At the PBE0-D3(BJ)/SMD//B3LYP-D4 level, F⁻ attack on an In(OH)F(H2O)-NHIn(OH)2(H2O) cluster representing InN with In–N bond rupture in aqueous medium (3 additional explicit H₂O, etchant at 1 mol L⁻¹, path starting with binding of the new group at the metal center) (remark: this method missed its lab check; the metal has fewer neighbors than in many solids, so may react far more easily than its film; the metal may hold too few waters; ωB97M-V's barriers on metals are below measured ones; forms with a further bridge, which can be much lower, were left out) shows an overall free-energy barrier ΔG‡ (25 °C, largest climb from the reactants or any earlier minimum) of 62.1 kJ/mol and a base-10 logarithm of the per-bond Eyring rate in s⁻¹ at 25 °C and an etchant concentration of 1 mol L⁻¹ of 1.9.

According to GGA-PBEsol, polar o-ZrO2 with 6.25% of the cations replaced by La and 1.56% of the O sites left vacant as compensation ((001) thin film under -3% biaxial strain, one quasirandom Zr30La2O63 supercell) (remark: not checked against measurements) has an orientationally averaged static dielectric constant, clamped cell of 25.8, a clamped out-of-plane dielectric constant of the film (static) of 29.8, a ⟨ε_∞⟩ of 5.50, a static k value along the long a-axis at fixed strain of 21.7, an ε_22^S (static) of 26.0 and a static dielectric constant along the polar c axis at fixed strain of 29.8.

At the ωB97M-V//ωB97X-D3(BJ) level, the gas-phase ion-pair formation e⁻ + MoF5(NH2) → MoF4(NH2)⁺ + F⁻ + e⁻ (remark: not checked against measurements) shows a thermochemical threshold at 0 K of 9.28 eV.

At the HSE06 (partly with r²SCAN force constants) + T-matrix and Boltzmann transport level, chromium incorporated on the silicon sublattice in beta-Si3N4 (1×10^20 uncharged defects per cm³, each with 2 unpaired electrons, mean over directions) (remark: the same calculation in r2SCAN missed its lab check; leaves out scattering by the defect's spin or reorientation; this method makes the pure crystal's conductivity far too high) shows a defect-induced thermal resistivity at 300 K of 4.3 m K/kW.

At the GGA-PBEsol level, Ruddlesden-Popper Sr3Zr2O7 ((001) film at -2% biaxial strain, space group Cmc21, the ideal Ruddlesden-Popper cell's axes a ≤ b) (remark: the same calculation in r2SCAN+rVV10 missed its lab check; r2SCAN+rVV10 missed a lab check of how strain shifts anatase's soft mode) shows a frequency of the soft mode polarized along a of 140 cm⁻¹, a b-axis soft-mode frequency of 140 cm⁻¹, a frequency of the c-polarised soft phonon of 188 cm⁻¹, a relative weight of the soft mode in the phonon part of the permittivity (E ∥ a) of 0.13, a proportion of the ionic dielectric response along b arising from the soft phonon of 0.13 and a soft-mode dielectric strength normalised to the sum over all polar phonons (E ∥ c) of 0.17.

According to r²SCAN+rVV10, lone Pd atom on a substrate-free h-BN monolayer having a single vacancy at an B site (adsorption minimum, periodically repeated 71-atom sheet) has a HOMO level, with the atom-side vacuum level as zero of -4.59 eV and an E_LUMO − E_vac (atom side) of -4.10 eV.

At the ωB97M-V/SMD//B3LYP-D4 with no outer waters level, aqueous-phase [InF3(OH)(H2O)2]− (octahedral, S = 0) shows an In partial atomic charge (IAO) of 1.63 e, a mean IAO charge of the coordinated fluorine atoms of -0.75 e, a mean q_IAO per H₂O ligand of 0.14 e, a sum of IAO atomic charges over the OH ligand of -0.66 e and a maximum hydrogen IAO charge of 0.431 e.

At the rev-vdW-DF2 with HSE06 band edges level, tantalum incorporated on the zirconium sublattice in HfZrO4 (P-1, #2) (ordered structure, atoms exchanged with the bulk elements) (remark: not checked against measurements) shows a formation energy (E_F = E_g/2) of 1.38 eV and an energetically most favorable charge state, Fermi level halfway between VBM and CBM of 1 e.

According to rev-vdW-DF2 on r²SCAN+rVV10 geometries, the reaction Si-O + H2O → Si-OH + H-O of one molecule with one Si-O bond in amorphous CaMgSi2O6 (at one 1.61 Å bond picked for a low transition state, with the attacked Si bonded to 4 O, and the leaving O to 1 Si and 3 Ca at angles of 94°, 105° and 136° to the bond) (remark: barely checked against measurements; a learned potential made the glass; other bonds change too; probably about 0.2 eV too low, to judge by coupled cluster on molecules; the search is unsure in glasses with a metal; the highest of 2 saddles; the attacked bond doesn't fully break) has an energy of the activated complex relative to the free gas and the bare glass of 0.31 eV.

At the ωB97X-D3(BJ) level, the reactant complex of the gas-phase abstraction Al(N(CH3)2)3 + OH → Al(CH3NCH2)(N(CH3)2)2 + H2O (doublet) shows a scissile C–H bond distance of 1.10 Å, a Mayer bond order (MBO) of the C–H bond cleaved during the reaction of 0.95, an O-H bond distance (bond that forms during the reaction) of 2.59 Å and an oxygen-hydrogen bond order from Mayer analysis for the bond that the reaction forms of 0.00.

According to r²SCAN ΔSCF on r²SCAN+rVV10 geometries, an F atom (bonded to C; one of 2 alike) of intact adsorbed CF2 on bare a-InGaZnO4 (coverage = 0.86/nm2) (remark: its lab check passed, but had no case like this; one small patch, and a learned potential made the glass; at best metastable, as a reacted form is lower; a bond of the surface opens) has a binding energy E_b of the fluorine 1s level with respect to the vacuum level of the surface without adsorbates (calibrated to one measured line) of 691.31 eV.

At the r²SCAN+rVV10//rev-vdW-DF2 level, CH2CHCHO_ads on ruthenium (0001) (remark: the same calculation in rev-vdW-DF2 missed its lab check) shows a surface binding energy of the adsorbate, E_b (negative if bound) of -2.85 eV and a formation energy E_f with respect to gaseous CH4, H2O and H2 of 2.31 eV.

According to ωB97M-V//ωB97X-D3(BJ), the gas-phase reaction Si(CH3)3(NHSi(CH3)3) + Si(OH)(OSiH3)3 → Si(OH)(CH3)3 + Si(CH3)3(NHSi(OSiH3)3) (second reactant: a molecular model of a lone silanol; surface modeled: silica) (remark: not checked against measurements) has an activation enthalpy ΔH‡ at 298 K for the singlet pathway from isolated reactants of 84.5 kJ/mol.

According to CCSD(T)//ωB97X-D3(BJ), the gas-phase dissociative electron attachment e⁻ + BCpCl2 → BCl2⁻ + Cp (remark: not checked against measurements) has a thermochemical threshold at 0 K of 2.26 eV.

At the ωB97M-V//ωB97X-D3(BJ) level, the gas-phase ion-pair formation e⁻ + SiH2(PMe3) → SiH(PMe3)⁺ + H⁻ + e⁻ (remark: not checked against measurements) shows a thermochemical threshold at 0 K of 8.61 eV.

At the r²SCAN+rVV10 level, a freestanding (112)-oriented tetragonal HfO2 (P42/nmc) thin film with a thickness of 8 cation layers (orientation given for a 3.6 × 3.6 × 5.2 Å bulk cell, top and bottom each with 2 × (O exchanged for 2 F) per 36 Å²) (remark: not checked against measurements; it may have no barrier to the lower form; only metastable) shows an effective co-ordination number of cation layer 1, counting inwards from the face whose vacuum level is higher of 5.3, an effective co-ordination number of cation layer 2, counting inwards from the face whose vacuum level is higher of 6.6, an effective co-ordination number of cation layer 3, counting inwards from the face whose vacuum level is higher of 6.1, an effective co-ordination number of cation layer 4, counting inwards from the face whose vacuum level is higher of 6.3, an effective co-ordination number of cation layer 5, counting inwards from the face whose vacuum level is higher of 6.3 and an effective co-ordination number of cation layer 6, counting inwards from the face whose vacuum level is higher of 6.1.

At the r²SCAN + a Boltzmann size-effect model level, LiRuIn2 (Fm-3m, #225) (J ⟂ [110] within the (001) surface plane, single crystal, Fuchs-Sondheimer-type diffuse surfaces with p = 0) (remark: not checked against measurements; its bulk resistivity comes from a calculation that missed its lab check) shows an electrical resistivity at T = 295 K for a square cross-section interconnect line with 5 nm width of 29.8 μΩ-cm, an electrical resistivity at T = 295 K for a square cross-section interconnect line with 10 nm width of 20.5 μΩ-cm and an electrical resistivity at T = 295 K for a square cross-section interconnect line with 20 nm width of 15.7 μΩ-cm.

At the rev-vdW-DF2 level, the surface step Al(CH3)2* + RuCl2(CO)3* → Al(CH3)2Cl* + RuCl(CO)3* on the aluminum-terminated (100) face of RuAl (remark: this method missed its lab check; close to its periodic image, so may depend on the cell's size; no saddle, as the path falls straight to the products; the top lies below the separated reactants or products) shows an energy barrier of the proposed pathway from the isolated adsorbed reactants of -0.11 eV.

According to scalar-relativistic r²SCAN, an isolated neutral Cl–Co atom pair (lowest-energy state found, classical scattering from the repulsive branch, Cl incident on Co at rest, as a function of laboratory energy) (remark: not checked against measurements) has a nuclear stopping power per unit atomic number density at 160 eV of 219 eV Å², a nuclear stopping power per unit atomic number density at 480 eV of 398 eV Å², a nuclear stopping power per unit atomic number density at 1602 eV of 702 eV Å² and a nuclear stopping power per unit atomic number density at 4805 eV of 994 eV Å².

According to HSE06 on r²SCAN geometries, a Zn atom (neighbours O at 1.92, 1.96 and 1.99 Å; H at 1.69 Å; nearest metal Ga at 2.91 Å; 1.69 Å from the defect) at an O vacancy holding one H (charge -1; as H on metal; the missing O was bonded to 1 Ga and 3 Zn; nearest metals Zn at 1.7 Å, Zn at 1.8 Å, Zn at 2.3 Å, Ga at 2.8 Å and In at 3.5 Å) in amorphous In-Ga-Zn oxide (In:Ga:Zn = 1:2:1) (remark: such values missed their lab check; a learned potential made the glass; metals trap two of the electrons, and in HSE06 such forms are almost never as stable as charge +1) has a ⁶⁷Zn C_Q of 19.1 MHz and an EFG asymmetry parameter η of 0.71.

At the r²SCAN+rVV10 level, SF6 adsorbed on α-cristobalite SiO2(101) with 4.9 Si-CH3 per nm² (molecular adsorbate, areal density 0.61 nm⁻²) shows an energy cost of deforming the surface to its adsorbed geometry of 0.00 eV, a deformation energy of the adsorbate of 0.00 eV, an interaction energy of the strained adsorbate and surface in the distortion/interaction analysis of -0.22 eV and an adsorption energy contribution from nonlocal vdW correlation of -0.17 eV.

At the r²SCAN+rVV10//rev-vdW-DF2 level, the CH2OH* → CHOH* + H* step on ruthenium/silicon-terminated CsCl-type RuSi(110) (remark: not checked against measurements) shows a surface reaction energy ΔE, each adsorbate in its own cell of 0.13 eV.

According to harmonic transition-state theory on rev-vdW-DF2, the reaction CH3NC(CH3)(O)NCH3* → CH3NC(CH3)O* + CH3N* on Ir(111) (remark: this method missed its lab check on barriers) has a log10 of the forward rate constant in s⁻¹ at 200 °C of 10.1, a log10 of the forward rate constant in s⁻¹ at 300 °C of 10.7, a log10 of the forward rate constant in s⁻¹ at 400 °C of 11.1 and a log10 k_b (s⁻¹ per site, unit coverages) at 300 °C of -5.2.

At the harmonic transition-state theory on r²SCAN+rVV10//rev-vdW-DF2 level, *CNH → *CN + *H on the Al/Sc-terminated Al3Sc(111) facet (remark: the same calculation in rev-vdW-DF2 missed its lab check on barriers) shows a log10 of the forward rate constant in s⁻¹ at 200 °C of 3.4, a log10 of the forward rate constant in s⁻¹ at 300 °C of 5.2 and a log10 of the forward rate constant in s⁻¹ at 400 °C of 6.6.